Simulation summary

## initially bare GaAs(110), after adsorbing 8.9 F per nm², 1.35 nm² cell
r²SCAN+rVV10 results
remark: a rebuilt layer, which a real surface needn't reach
mean Bader charge before the modification (surface Ga bonded to 1 F of the added atoms): 0.71 e
mean Bader charge after the modification (surface Ga bonded to 1 F of the added atoms): 0.98 e
mean length of the intact back bonds to As before the modification (surface Ga bonded to 1 F of the added atoms): 2.445 Å
mean length of the intact back bonds to As after the modification (surface Ga bonded to 1 F of the added atoms): 2.433 Å

## hexagonal La2O3 [P-3m1, no. 164], Ni_La center, total magnetization (μB): 6 for q = +3, 5 for q = +2
HISS results
remark: the same atoms are lower as another defect; the spin is unsure; such values missed their lab check
emission width at 0 K (electron capture at charge +3): 0.48 eV